Relaxed structures from a DFT study of MoCp2Cl2 adsorbed on Mo(110) precovered with 24.0 B per nm²

They can include metastable forms and reference structures, such as a clean host or a free molecule. Learned potentials proposed many of the starting structures, and made any amorphous part.

A slab (B42C10Cl2H10Mo101), relaxed in rev-vdW-DF2 with the first 50 atoms held:
165
Lattice="13.6343 0 0 -4.5448 12.8545 0 0 0 27.5" pbc="T T F"
Mo 0 0 6
Mo 2.727 0 6
Mo 5.454 0 6
Mo 8.181 0 6
Mo 10.907 0 6
Mo -0.909 2.571 6
Mo 1.818 2.571 6
Mo 4.545 2.571 6
Mo 7.272 2.571 6
Mo 9.998 2.571 6
Mo -1.818 5.142 6
Mo 0.909 5.142 6
Mo 3.636 5.142 6
Mo 6.363 5.142 6
Mo 9.089 5.142 6
Mo -2.727 7.713 6
Mo 0 7.713 6
Mo 2.727 7.713 6
Mo 5.454 7.713 6
Mo 8.181 7.713 6
Mo -3.636 10.284 6
Mo -0.909 10.284 6
Mo 1.818 10.284 6
Mo 4.545 10.284 6
Mo 7.272 10.284 6
Mo 0.909 1.286 8.226
Mo 3.636 1.286 8.226
Mo 6.363 1.286 8.226
Mo 9.089 1.286 8.226
Mo 11.816 1.286 8.226
Mo 0 3.856 8.226
Mo 2.727 3.856 8.226
Mo 5.454 3.856 8.226
Mo 8.181 3.856 8.226
Mo 10.907 3.856 8.226
Mo -0.909 6.427 8.226
Mo 1.818 6.427 8.226
Mo 4.545 6.427 8.226
Mo 7.272 6.427 8.226
Mo 9.999 6.427 8.226
Mo -1.818 8.998 8.226
Mo 0.909 8.998 8.226
Mo 3.636 8.998 8.226
Mo 6.363 8.998 8.226
Mo 9.089 8.998 8.226
Mo -2.727 11.569 8.226
Mo 0 11.569 8.226
Mo 2.727 11.569 8.226
Mo 5.454 11.569 8.226
Mo 8.181 11.569 8.226
Mo 8.236 0.023 10.289
Mo 9.043 5.101 10.327
Mo 2.768 0.097 10.366
Mo 7.208 2.546 10.408
Mo 12.698 2.539 10.406
Mo 10.025 2.557 10.379
Mo 6.364 5.147 10.446
Mo 11.799 5.124 10.369
Mo -2.7 7.791 10.389
Mo 1.769 10.201 10.422
Mo 0.022 0.001 10.531
Mo 1.81 2.601 10.5
Mo 4.542 2.58 10.498
Mo 0.878 5.14 10.481
Mo 3.644 5.137 10.489
Mo -0.036 7.673 10.505
Mo 2.716 7.684 10.512
Mo 5.468 7.732 10.525
Mo 8.142 7.764 10.462
Mo 4.621 10.209 10.486
Mo -3.617 10.327 10.513
Mo -0.874 10.309 10.499
Mo 6.393 12.795 10.483
Mo 0.883 12.851 10.493
Mo 7.31 10.283 10.591
Mo 2.914 11.589 12.219
Mo 9.967 6.442 12.294
Mo 9.099 1.296 12.505
Mo 8.176 3.676 12.537
Mo -2.352 11.934 12.515
Mo 11.797 1.284 12.632
Mo -0.244 3.79 12.561
Mo 5.432 3.83 12.742
Mo 10.7 3.946 12.671
Mo 7.352 6.252 12.686
Mo 4.613 6.471 12.699
Mo 6.525 1.109 12.791
Mo 0.937 1.388 12.787
Mo 2.632 3.909 12.785
Mo -1.07 6.318 12.767
Mo 1.847 6.336 12.775
Mo 0.748 8.751 12.81
Mo -1.953 9.227 12.822
Mo 3.795 1.384 12.86
Mo 9.071 8.912 12.909
Mo 3.435 8.982 12.854
Mo 8.423 11.56 12.943
Mo 6.403 8.916 12.956
Mo 0.276 11.377 13.032
Mo 5.541 11.485 12.998
B 2.011 10.4 13.897
B 9.002 5.213 14.045
B -3.372 10.667 14.047
B 3.79 12.668 14.04
B 10.93 7.453 14.092
B 10.281 2.195 14.186
B 6.917 2.848 14.221
B 3.595 10.925 14.345
B 2.14 12.093 14.342
B 10.036 0.527 14.394
B 11.733 3.002 14.424
B 7.319 4.482 14.406
B -1.598 4.703 14.441
B 4.258 4.913 14.423
B 0.193 5.036 14.413
B 10.653 5.746 14.398
B 9.268 6.935 14.447
B 7.81 7.823 14.4
B -1.007 7.909 14.381
B 4.893 9.834 14.404
B -1.605 10.851 14.411
B -3.644 12.393 14.368
B 6.968 12.579 14.354
B 5.212 0.316 14.491
B 13.061 0.414 14.472
B 2.281 0.638 14.511
B -0.455 2.136 14.464
B 5.392 2.114 14.533
B 2.402 2.372 14.489
B 4.009 3.15 14.52
B 0.926 3.254 14.458
B 5.956 5.462 14.477
B 0.358 6.814 14.491
B 3.356 7.189 14.539
B 6.242 7.193 14.491
B 4.824 8.145 14.507
B -0.931 12.531 14.507
B 1.836 7.741 14.69
B -0.527 9.596 14.651
B 4.779 6.488 15.108
B 0.404 8.364 15.236
B -0.535 3.66 15.399
H 2.329 4.854 16.15
H 0.792 1.153 16.725
H 3.385 1.748 16.965
C 2.346 4.963 17.229
Cl -0.74 3.668 17.288
C 1.316 1.333 17.662
H 0.531 6.213 17.669
C 2.684 1.635 17.793
H 4.23 3.909 17.811
C 1.432 5.725 18.031
C 3.352 4.472 18.117
Mo 1.405 3.461 18.643
C 0.737 1.34 18.975
H -0.309 1.168 19.211
C 2.969 1.809 19.186
C 1.87 5.703 19.374
C 3.031 4.897 19.459
H 3.941 2.061 19.603
C 1.78 1.608 19.928
H 1.342 6.138 20.216
Cl -0.271 3.881 20.378
H 3.602 4.696 20.361
H 1.665 1.67 21.006

A slab (B42C10Cl2H10Mo101), relaxed in rev-vdW-DF2 with the first 50 atoms held:
165
Lattice="13.6343 0 0 -4.5448 12.8545 0 0 0 27.5" pbc="T T F"
Mo 0 0 6
Mo 2.727 0 6
Mo 5.454 0 6
Mo 8.181 0 6
Mo 10.907 0 6
Mo -0.909 2.571 6
Mo 1.818 2.571 6
Mo 4.545 2.571 6
Mo 7.272 2.571 6
Mo 9.998 2.571 6
Mo -1.818 5.142 6
Mo 0.909 5.142 6
Mo 3.636 5.142 6
Mo 6.363 5.142 6
Mo 9.089 5.142 6
Mo -2.727 7.713 6
Mo 0 7.713 6
Mo 2.727 7.713 6
Mo 5.454 7.713 6
Mo 8.181 7.713 6
Mo -3.636 10.284 6
Mo -0.909 10.284 6
Mo 1.818 10.284 6
Mo 4.545 10.284 6
Mo 7.272 10.284 6
Mo 0.909 1.286 8.226
Mo 3.636 1.286 8.226
Mo 6.363 1.286 8.226
Mo 9.089 1.286 8.226
Mo 11.816 1.286 8.226
Mo 0 3.856 8.226
Mo 2.727 3.856 8.226
Mo 5.454 3.856 8.226
Mo 8.181 3.856 8.226
Mo 10.907 3.856 8.226
Mo -0.909 6.427 8.226
Mo 1.818 6.427 8.226
Mo 4.545 6.427 8.226
Mo 7.272 6.427 8.226
Mo 9.999 6.427 8.226
Mo -1.818 8.998 8.226
Mo 0.909 8.998 8.226
Mo 3.636 8.998 8.226
Mo 6.363 8.998 8.226
Mo 9.089 8.998 8.226
Mo -2.727 11.569 8.226
Mo 0 11.569 8.226
Mo 2.727 11.569 8.226
Mo 5.454 11.569 8.226
Mo 8.181 11.569 8.226
Mo 8.236 0.023 10.289
Mo 9.042 5.101 10.327
Mo 2.768 0.098 10.366
Mo 7.208 2.546 10.408
Mo 12.698 2.538 10.406
Mo 10.025 2.557 10.379
Mo 6.364 5.148 10.447
Mo 11.799 5.124 10.368
Mo -2.7 7.793 10.388
Mo 1.769 10.202 10.422
Mo 0.022 0.001 10.533
Mo 1.809 2.6 10.502
Mo 4.542 2.581 10.498
Mo 0.878 5.14 10.48
Mo 3.643 5.137 10.49
Mo -0.035 7.674 10.504
Mo 2.717 7.685 10.511
Mo 5.468 7.732 10.524
Mo 8.141 7.765 10.462
Mo 4.622 10.209 10.488
Mo -3.617 10.328 10.514
Mo -0.874 10.309 10.499
Mo 6.393 12.795 10.484
Mo 0.883 12.852 10.492
Mo 7.311 10.284 10.593
Mo 2.915 11.59 12.219
Mo 9.966 6.442 12.291
Mo 9.1 1.296 12.505
Mo 8.175 3.676 12.536
Mo -2.352 11.935 12.515
Mo 11.798 1.283 12.636
Mo -0.244 3.787 12.556
Mo 5.429 3.834 12.743
Mo 10.699 3.946 12.669
Mo 7.35 6.253 12.688
Mo 4.613 6.474 12.701
Mo 6.525 1.111 12.79
Mo 0.934 1.391 12.797
Mo 2.628 3.91 12.786
Mo -1.071 6.322 12.763
Mo 1.849 6.337 12.775
Mo 0.751 8.751 12.81
Mo -1.952 9.229 12.821
Mo 3.795 1.384 12.858
Mo 9.07 8.913 12.91
Mo 3.438 8.984 12.851
Mo 8.422 11.562 12.944
Mo 6.403 8.917 12.957
Mo 0.277 11.377 13.03
Mo 5.542 11.484 13.002
B 2.011 10.401 13.896
B 9.002 5.214 14.043
B -3.371 10.668 14.049
B 3.79 12.669 14.041
B 10.929 7.455 14.088
B 10.282 2.197 14.188
B 6.915 2.85 14.219
B 3.594 10.926 14.346
B 2.14 12.093 14.341
B 10.036 0.529 14.397
B 11.734 3.005 14.422
B 7.316 4.483 14.404
B -1.596 4.708 14.425
B 4.248 4.921 14.429
B 0.203 5.039 14.392
B 10.653 5.748 14.393
B 9.268 6.936 14.444
B 7.809 7.824 14.402
B -1.007 7.91 14.38
B 4.891 9.832 14.407
B -1.603 10.851 14.411
B -3.644 12.394 14.363
B 6.968 12.581 14.361
B 5.213 0.317 14.487
B 13.061 0.415 14.481
B 2.286 0.638 14.505
B -0.455 2.136 14.486
B 5.39 2.116 14.528
B 2.404 2.372 14.493
B 4.007 3.152 14.513
B 0.928 3.254 14.46
B 5.953 5.463 14.478
B 0.357 6.815 14.487
B 3.354 7.18 14.544
B 6.24 7.194 14.495
B 4.821 8.143 14.509
B -0.928 12.531 14.507
B 1.834 7.735 14.696
B -0.526 9.595 14.65
B 4.779 6.487 15.116
B 0.403 8.362 15.237
B -0.534 3.683 15.388
H 2.039 4.812 16.449
H 1.441 0.904 16.641
H 3.771 2.925 17.188
Cl -0.759 3.864 17.267
C 2.318 4.579 17.473
C 1.194 1.021 17.695
H 12.594 1.058 17.695
C 3.24 3.59 17.87
C -0.113 1.048 18.264
H 3.196 0.952 18.698
C 1.797 5.19 18.664
H 1.042 5.97 18.702
C 2.119 1.054 18.79
Mo 1.105 3.049 18.761
C 3.324 3.606 19.301
C -0.004 1.14 19.667
C 2.453 4.6 19.799
H 3.946 2.951 19.906
C 1.377 1.178 20.022
H 12.801 1.252 20.358
Cl -0.5 3.991 20.358
H 2.277 4.848 20.84
H 1.776 1.2 21.032

A slab (B42C10Cl2H10Mo101), relaxed in rev-vdW-DF2 with the first 50 atoms held:
165
Lattice="13.6343 0 0 -4.5448 12.8545 0 0 0 27.5" pbc="T T F"
Mo 0 0 6
Mo 2.727 0 6
Mo 5.454 0 6
Mo 8.181 0 6
Mo 10.907 0 6
Mo -0.909 2.571 6
Mo 1.818 2.571 6
Mo 4.545 2.571 6
Mo 7.272 2.571 6
Mo 9.998 2.571 6
Mo -1.818 5.142 6
Mo 0.909 5.142 6
Mo 3.636 5.142 6
Mo 6.363 5.142 6
Mo 9.089 5.142 6
Mo -2.727 7.713 6
Mo 0 7.713 6
Mo 2.727 7.713 6
Mo 5.454 7.713 6
Mo 8.181 7.713 6
Mo -3.636 10.284 6
Mo -0.909 10.284 6
Mo 1.818 10.284 6
Mo 4.545 10.284 6
Mo 7.272 10.284 6
Mo 0.909 1.286 8.226
Mo 3.636 1.286 8.226
Mo 6.363 1.286 8.226
Mo 9.089 1.286 8.226
Mo 11.816 1.286 8.226
Mo 0 3.856 8.226
Mo 2.727 3.856 8.226
Mo 5.454 3.856 8.226
Mo 8.181 3.856 8.226
Mo 10.907 3.856 8.226
Mo -0.909 6.427 8.226
Mo 1.818 6.427 8.226
Mo 4.545 6.427 8.226
Mo 7.272 6.427 8.226
Mo 9.999 6.427 8.226
Mo -1.818 8.998 8.226
Mo 0.909 8.998 8.226
Mo 3.636 8.998 8.226
Mo 6.363 8.998 8.226
Mo 9.089 8.998 8.226
Mo -2.727 11.569 8.226
Mo 0 11.569 8.226
Mo 2.727 11.569 8.226
Mo 5.454 11.569 8.226
Mo 8.181 11.569 8.226
Mo 8.235 0.023 10.287
Mo 9.043 5.102 10.328
Mo 2.768 0.099 10.365
Mo 7.207 2.546 10.408
Mo 12.699 2.539 10.407
Mo 10.025 2.558 10.378
Mo 6.364 5.146 10.447
Mo 11.8 5.125 10.37
Mo -2.7 7.79 10.39
Mo 1.768 10.202 10.422
Mo 0.02 0.002 10.532
Mo 1.809 2.602 10.503
Mo 4.541 2.58 10.501
Mo 0.879 5.14 10.482
Mo 3.645 5.137 10.489
Mo -0.036 7.673 10.504
Mo 2.717 7.684 10.512
Mo 5.469 7.732 10.524
Mo 8.142 7.763 10.463
Mo 4.621 10.209 10.486
Mo -3.617 10.327 10.512
Mo -0.875 10.309 10.498
Mo 6.393 12.794 10.481
Mo 0.882 12.851 10.494
Mo 7.31 10.283 10.591
Mo 2.915 11.589 12.218
Mo 9.97 6.442 12.298
Mo 9.098 1.294 12.5
Mo 8.176 3.675 12.537
Mo -2.352 11.933 12.511
Mo 11.798 1.286 12.63
Mo -0.242 3.792 12.565
Mo 5.431 3.832 12.743
Mo 10.699 3.947 12.668
Mo 7.353 6.252 12.687
Mo 4.615 6.469 12.699
Mo 6.524 1.11 12.79
Mo 0.944 1.381 12.788
Mo 2.633 3.909 12.793
Mo -1.069 6.314 12.771
Mo 1.848 6.338 12.767
Mo 0.751 8.754 12.808
Mo 3.441 8.983 12.85
Mo -1.953 9.225 12.817
Mo 3.789 1.386 12.867
Mo 9.071 8.91 12.908
Mo 8.426 11.559 12.944
Mo 6.404 8.915 12.955
Mo 0.277 11.377 13.04
Mo 5.543 11.484 12.997
B 2.016 10.401 13.894
B 9 5.213 14.047
B -3.373 10.666 14.042
B 3.792 12.668 14.039
B 10.934 7.451 14.097
B 10.277 2.194 14.18
B 6.917 2.85 14.22
B 3.597 10.926 14.346
B 2.142 12.092 14.34
B 10.035 0.527 14.39
B -0.453 2.135 14.441
B 11.731 2.997 14.413
B 7.32 4.482 14.407
B 4.257 4.914 14.432
B 0.184 5.033 14.435
B 10.652 5.743 14.404
B 9.269 6.937 14.449
B 7.811 7.823 14.402
B -1.004 7.912 14.375
B 4.895 9.834 14.406
B -1.609 10.852 14.406
B -3.641 12.392 14.37
B 6.969 12.58 14.351
B 5.211 0.316 14.479
B 13.063 0.414 14.462
B 2.277 0.643 14.544
B 5.391 2.118 14.526
B 2.4 2.372 14.504
B 4.008 3.151 14.525
B 0.927 3.258 14.456
B -1.603 4.698 14.453
B 5.956 5.462 14.478
B 0.362 6.813 14.485
B 3.36 7.191 14.532
B 6.243 7.193 14.492
B 4.827 8.147 14.508
B -0.935 12.533 14.504
B -0.527 9.601 14.643
B 1.841 7.745 14.679
B 4.779 6.488 15.11
B 0.413 8.374 15.216
B -0.542 3.636 15.395
H 2.131 5.438 16.25
H -1.428 6.385 16.766
H 2.106 2.923 17.232
Cl -0.711 3.382 17.276
C 2.219 5.159 17.295
H 0.569 7.943 17.662
C 2.259 3.828 17.817
C -1.102 6.482 17.799
H 2.581 7.115 18.332
C -0.066 7.314 18.284
C 2.45 6.039 18.402
Mo 0.451 5.079 18.739
H 11.161 5.086 18.926
C -1.674 5.821 18.946
C 2.473 3.886 19.209
C 2.557 5.252 19.606
C -0.002 7.188 19.712
H 2.479 3.034 19.88
C -1.01 6.294 20.12
Cl -0.226 3.38 20.365
H 0.711 7.687 20.364
H 2.76 5.613 20.61
H -1.192 5.951 21.133
